According to DFT (r2SCAN), a Bi dopant on a Nb site in trigonal NbB<sub>2</sub> (P-3m1, No. 164) (on 1 of 18 sublattice sites) has a lattice constant a of 3.104 Å, a lattice constant c of 3.400 Å, a mean distance from the doped site to its 12 nearest neighbours of 2.550 Å and a change in volume per atom of 2.450 %.

According to hybrid DFT (HSE06), Hf substituting for Nb (14-fold site) in Nb4W2Mo3 (P-3m1) (1 in 16) has a substitution energy of 0.6 eV.

According to DFT (PBEsol), tetragonal Ni<sub>2</sub>AgSi (P4/mmm, No. 123) has an elastic constant C13 of 140.4 GPa, an elastic constant C33 of 218.1 GPa, an elastic constant C44 of 83.95 GPa, a Poisson's ratio (Hill average) of 0.334, a longitudinal speed of sound in a polycrystal of 5.507 km/s and a transverse speed of sound in a polycrystal of 2.749 km/s.

According to DFT (r2SCAN), tetragonal Ti<sub>3</sub>Ta<sub>2</sub>Ru<sub>4</sub>Co (P4mm, No. 99) has a formation energy of -0.5 eV per atom.

At the OFR2 level, triclinic InGaB<sub>2</sub>As<sub>3</sub>Sb (P1, No. 1) (remark: doubtful: it includes the strain energy of another functional's geometry) shows a formation energy of 0.1 eV per atom.

At the r2SCAN+rVV10 level, rhombohedral Ba<sub>2</sub>La<sub>2</sub>CoTe<sub>2</sub>O<sub>12</sub> (R-3, No. 148) (remark: doubtful) shows a hole mass (harmonic mean over directions) of 7.176 m_e.

At the hybrid DFT (HSE06) level, the (001) surface of orthorhombic Gd<sub>2</sub>Te<sub>3</sub> (Pnma, No. 62) (11.6 Å slab) shows a calculated band gap of 0.7 eV.

In the lab, bulk ZnO (phase not stated) shows a band gap of 3.2 eV (near room temperature). At the DFT (r2SCAN) level, the (110) surface of tetragonal ZnO (I4cm, No. 108) (9.0 Å slab) shows a calculated band gap of 1.8 eV.

According to r2SCAN+SOC, orthorhombic CdHg<sub>4</sub>SeTe<sub>4</sub> (Imm2, No. 44) (remark: doubtful: it includes the strain energy of another functional's geometry) has a formation energy of -0.3 eV per atom.

At the DFT-LDA level, tetragonal NaAgGa<sub>2</sub>Te<sub>4</sub> (I-42m, No. 121) shows a formation energy of -0.3 eV per atom.

At the hybrid DFT (HSE06) level, rhombohedral Ta<sub>3</sub>V<sub>3</sub>Si<sub>2</sub> (R32, No. 155) shows a density of states within about 0.4 eV of the Fermi level of 0.912 states/eV per atom, a highest zone-centre vibration of the computed cell of 310.9 cm⁻¹ and an energy of mixing from V3Si and Ta3Si in the Pm-3n structure of 41.00 meV/atom.

According to TPSSh, rhombohedral HfZr<sub>3</sub>S<sub>8</sub> (R-3m, No. 166) (remark: doubtful: the step to a band edge, which was taken from another method's bands, may not hold here) has a calculated band gap of 1.5 eV.

According to DFT (r2SCAN), a Ti dopant on a Si site (4-fold site) in hexagonal Pt<sub>2</sub>Si<sub>3</sub> (P6<sub>3</sub>/mmc, No. 194) (on 1 of 18 sublattice sites) has a density of states within about 0.4 eV of the Fermi level of 0.270 states/eV per atom.

According to DFT (r2SCAN), the (10-10) surface of trigonal SrPt<sub>2</sub>CuSi<sub>2</sub> (P-3m1, No. 164) (14.4 Å slab) has a work function of 4.4 eV.

At the HSE12 level, the (100) surface of orthorhombic Hg<sub>3</sub>Zn<sub>2</sub>Te<sub>5</sub> (Imm2, No. 44) (8.9 Å slab) shows an electron affinity of 3.7 eV.

According to hybrid DFT (HSE06), the (111) surface of cubic Pt<sub>3</sub>O<sub>4</sub> (Pm-3n, No. 223) (8.1 Å slab) has a calculated band gap of 0.0 eV.